Sb2InGaS6 in R3
functional: HSE06
mean electron effective mass: 1.86 m_e

CaMgO6Ti2 in R3
functional: LDA
mean electron effective mass: 3.37 m_e

Mg3PI3 in Pm
functional: SCAN
mean electron effective mass: 0.25 m_e

Se2SnZn in Cm
functional: r2SCAN
mean electron effective mass: 0.68 m_e

CsAlH4 in F-43m
functional: PBEsol
mean electron effective mass: 0.69 m_e

I4MnRb2 in I4/mmm
functional: PBEsol
mean electron effective mass: 2.57 m_e

BrClF2RbSc in I4/mmm
functional: r2SCAN+D3(BJ)
remark: doubtful
mean electron effective mass: 1.72 m_e

Al5P4Sb in I-4
functional: r2SCAN
remark: doubtful
mean electron effective mass: 0.32 m_e

BaWS4 in I41/a
functional: rMS-RPBEl
mean electron effective mass: 1.07 m_e

Ca3S2Se in P-3m1
functional: r2SCAN+D4
mean electron effective mass: 0.42 m_e

C2HfSi in R3m
functional: r2SCAN
remark: doubtful
mean electron effective mass: 0.64 m_e

Mg2Se2Te3Zn3 in R3m
functional: HSE06
mean electron effective mass: 0.19 m_e

Ag2InAlS2Se2 in P1
functional: HISS
mean electron effective mass: 0.19 m_e

Cu3ScAl2O6 in C2/m
functional: PBEsol
mean electron effective mass: 0.67 m_e

ScAsS3Se in P1
functional: MGGAC
mean electron effective mass: 1.06 m_e

HgMg2S5Zn2 in R3m
functional: r2SCAN
mean electron effective mass: 0.21 m_e

CdMg2O4Zn in Cm
functional: r2SCAN-L
mean electron effective mass: 0.26 m_e

BaC2MgO6 in R-3
functional: OFR2
mean electron effective mass: 1.10 m_e

BeSnPAs in Cc
functional: TASK
mean electron effective mass: 0.31 m_e

Cs2Li2SeTe in P4mm
functional: r2SCAN
remark: doubtful
mean electron effective mass: 0.76 m_e

CdO4Zn3 in P-4m2
functional: SCAN
mean electron effective mass: 0.12 m_e

MgPb2SSe2 in P-3m1
functional: MS1
mean electron effective mass: 0.27 m_e

CoIr3S4Sb4 in R3
functional: r2SCAN+rVV10
mean electron effective mass: 0.50 m_e

magnesium molybdate (MgMoO4) in C2/c
functional: PBEsol
remark: doubtful
mean electron effective mass: 4.61 m_e

PtSeSr2 in P4/mmm
functional: WC+SOC
mean electron effective mass: 0.17 m_e

Br4Cs2I2SrZn in I4/mmm
functional: r2SCAN
mean electron effective mass: 0.34 m_e

HLiTe in Ama2
functional: PBEsol
remark: doubtful: two programs disagree under PBEsol
mean electron effective mass: 0.87 m_e

CsIrO2 in P-3m1
functional: r2SCAN
mean electron effective mass: 0.50 m_e

LuO6ScY2 in P3m1
functional: SCAN+rVV10
mean electron effective mass: 1.18 m_e

As3Cu2PY2Zn2 in Cm
functional: HSE06
remark: doubtful
mean electron effective mass: 0.35 m_e

AlAsGaIn2Sb3 in Cm
functional: r2SCAN
mean electron effective mass: 0.04 m_e

Co4GeNb2Si3Ta2 in I-42m
functional: mBJ
mean electron effective mass: 0.23 m_e